Computed values

| crystal | space group | case | theory | total magnetic moment per cell [Bohr magnetons] | maximum spin magnetic moment on a single atom [Bohr magnetons] |
|---|---|---|---|---|---|
| YGaAl$_{4}$N$_{6}$ | Cm, monoclinic | neutral v$_\text{N}$ (site 1 of 6), 36-atom cell | r2SCAN meta-GGA | 1 | 0.168 |